tetragonal Co3TaTi2 in P4/mmm, #123 was studied in DFT-r2SCAN, where its unscreened Drude plasma energy equals 3.85 eV, its lowest bare plasma energy over all polarisations equals 3.52 eV, its energy of the lowest plasmon mode equals 16.25 eV, its solar absorptivity of the opaque material equals 48 %, its visible light transmission (VLT) through a 10 nm film equals 22 % and its hyperbolic window width equals 0.00 eV.
Within DFT-r2SCAN, Mg2Ag2Zn3 in C2/m is found to have an unscreened Drude plasma energy of 7.31 eV, a lowest bare plasma energy over all polarisations of 6.37 eV, an energy of the lowest plasmon mode of 10.60 eV, a localized surface plasmon resonance quality factor −ε_1/ε_2 at 633 nm of 0.96, a solar absorptivity of the opaque material of 21 % and a visible light transmission (VLT) through a 10 nm film of 23 %.